{"compound": "Zr2MnFe3 intermetallic", "space_group": "R-3m", "system": "(01-15) facet", "method": "r2SCAN", "vacuum work function [eV]": 3.85}
{"compound": "molybdenum boride Mo3B2", "space_group": "P4/mbm", "system": "(211) facet", "method": "r2SCAN", "vacuum work function [eV]": 4.42}
{"compound": "cobalt aluminum germanide Co3Al2Ge2", "space_group": "Immm", "system": "(101) facet", "method": "r2SCAN", "vacuum work function [eV]": 4.92}
{"compound": "silver chromium fluoride Ag6CrF12", "space_group": "R-3", "system": "(0001) facet", "method": "r2SCAN", "vacuum work function [eV]": 6.49}
{"compound": "C15 LaRh2(111) surface", "space_group": "Fd-3m", "method": "r2SCAN", "vacuum work function [eV]": 2.69}
{"compound": "B2 RuGa(211) surface", "method": "r2SCAN", "vacuum work function [eV]": 4.61}
{"compound": "Hf3Zr2Ni2", "space_group": "C2/m", "system": "(11-2) surface, no spin", "method": "r2SCAN", "vacuum work function [eV]": 3.90}
{"compound": "scandium tin sulfide Sc4SnS2", "space_group": "Cmcm", "system": "(023) facet", "method": "r2SCAN", "vacuum work function [eV]": 3.15}
{"compound": "Co4Pt3 intermetallic", "space_group": "I4/mmm", "system": "(001) facet", "method": "r2SCAN", "vacuum work function [eV]": 5.27}
{"compound": "Ca8Y intermetallic", "space_group": "I4/mmm", "system": "(411) facet", "method": "r2SCAN", "vacuum work function [eV]": 2.90}
{"compound": "yttrium copper silicide YCuSi", "space_group": "P63/mmc", "system": "(11-24) facet", "method": "r2SCAN", "vacuum work function [eV]": 3.67}
{"compound": "ThMo2Si2C(103) surface", "space_group": "P4/mmm", "method": "r2SCAN", "vacuum work function [eV]": 3.62}
{"compound": "Hf2Ni intermetallic", "space_group": "I4/mcm", "system": "(101) facet, no spin", "method": "r2SCAN", "vacuum work function [eV]": 3.69}
{"compound": "NdTh intermetallic", "space_group": "R-3m", "system": "(10-14) facet", "method": "r2SCAN", "vacuum work function [eV]": 3.06}
{"compound": "Ca5V3O12", "space_group": "Pnma", "system": "(001) surface", "method": "r2SCAN", "vacuum work function [eV]": 3.24}
{"compound": "MgCu2-type SrAl2", "space_group": "Fd-3m", "system": "(111) surface", "method": "r2SCAN", "vacuum work function [eV]": 2.22}
{"compound": "CoGaSn intermetallic", "space_group": "Pnma", "system": "(010) facet", "method": "r2SCAN", "vacuum work function [eV]": 4.47}
{"compound": "praseodymium manganese silicide PrMn2Si2", "space_group": "I4/mmm", "system": "(103) facet", "method": "r2SCAN", "vacuum work function [eV]": 3.69}
{"compound": "Au2ZrAl", "space_group": "Pmmn", "system": "(012) surface", "method": "r2SCAN", "vacuum work function [eV]": 4.48}
{"compound": "magnesium palladium phosphide MgPd3P2", "space_group": "C2/m", "system": "(311) facet", "method": "r2SCAN", "vacuum work function [eV]": 4.83}
{"compound": "ScPd2B", "space_group": "P6222", "system": "(11-20) surface", "method": "r2SCAN", "vacuum work function [eV]": 4.10}
{"compound": "CsCl-type CaHg", "space_group": "Pm-3m", "system": "(110) surface", "method": "r2SCAN", "vacuum work function [eV]": 3.16}
{"compound": "ScPt7Si2", "space_group": "I4/mmm", "system": "(118) surface", "method": "r2SCAN", "vacuum work function [eV]": 5.15}
{"compound": "CsCl-type CoAl(210) surface", "method": "r2SCAN", "vacuum work function [eV]": 4.33}